First-principles data

| Crystal | Symmetry | Theory | Remark | Formation energy [eV/atom] |
|---|---|---|---|---|
| CdHf3N4 | No. 221 | AM05 | - | -1.23 |
| Fe6MoSi4W | No. 139 | PET-OMat-S (machine-learned potential) | - | -0.33 |
| CuGaHg2Se4 | No. 82 | PET-OMat-S (machine-learned potential) | - | -0.33 |
| GeLu2MgO6 | No. 146 | r2SCAN+D3(BJ)-ATM | doubtful: it includes the strain energy of another functional's geometry | -3.11 |
| SSe2Sr3 | No. 71 | r2SCAN-L | - | -2.30 |
| Ta3Se | Pm-3n | LDA | - | -0.03 |
| Pb2S3SeSn2 | No. 8 | SevenNet-l3i5 (machine-learned potential) | - | -0.48 |
| C4Nb2TaV | No. 166 | PBEsol | - | -0.59 |
| PbTa2O6 | C2/m | rVV10 | doubtful: it includes the strain energy of another functional's geometry | -2.70 |
| AlAs2Ga5Sb4 | No. 156 | MACE-MPA-0 (machine-learned potential) | - | -0.20 |
| CaLa2Zn | No. 99 | PBEsol | - | -0.10 |
| Au2Br6GeSn | No. 148 | MACE-MPA-0+D3(BJ) (machine-learned potential) | - | -0.56 |